At the ωB97M-V/SMD//B3LYP-D4 level, the transition state in the aqueous cleavage of the Sc-O bond of ScF2(H2O)-OSc(OH)2(H2O) (a cluster model of Sc2O3) by OH⁻ (3 further explicit waters, etchant at 1 mol/L, hydrolysis; at this point: Sc-O breaks) shows a Wiberg bond order between the central Sc and the leaving O of 0.06, an IAO atomic charge at the Sc centre of 1.46 e and a partial charge on the leaving oxygen from intrinsic atomic orbital analysis of -0.89 e.

According to ωB97M-V/SMD//B3LYP-D4, the second transition state for Sc–O bond cleavage in Sc(OH)F(H2O)-OSc(OH)2(H2O) (Sc2O3 cluster model) by HCl in aqueous solution (3 further explicit waters, etchant at 1 mol/L, its parts already together, a path on which the metal first binds the new group; at this point: 2 H transfers) has a Wiberg bond order between the central Sc and the leaving O of 0.20, an IAO atomic charge at the Sc centre of 1.33 e and a partial charge on the leaving oxygen from intrinsic atomic orbital analysis of -0.72 e.

According to ωB97M-V/SMD//B3LYP-D4, the first transition state (TS1) along the pathway by which HCl breaks the Sc–O bond of Sc(OH)2(H2O)-OSc(OH)2(H2O) (a cluster representing Sc2O3) in water (3 further explicit waters, etchant at 1 mol/L, its parts already together, a path on which the metal first binds the new group; at this point: Sc-Cl forms) has a Wiberg bond order between the central Sc and the leaving O of 0.50, an IAO atomic charge at the Sc centre of 1.39 e, a partial charge on the leaving oxygen from intrinsic atomic orbital analysis of -0.84 e and a Wiberg bond index of the forming Sc–Cl bond of 0.09.

At the ωB97M-V/SMD//B3LYP-D4 level, the 3rd TS for Sc-O cleavage with HF2⁻(aq) as the etching species and the Sc(OH)2(H2O)-OSc(OH)2(H2O) cluster standing in for Sc2O3 (3 further explicit waters, etchant at 1 mol/L, a path on which the metal first binds the new group; at this point: 2 H transfers) shows a Wiberg bond order between the central Sc and the leaving O of 0.26, an IAO atomic charge at the Sc centre of 1.44 e and a partial charge on the leaving oxygen from intrinsic atomic orbital analysis of -0.76 e.